First-principles data

According to DFT-PBE, orthorhombic YScGaN3 (Cmmm) has a hole conductivity effective mass (directional harmonic mean) of 0.364 m0.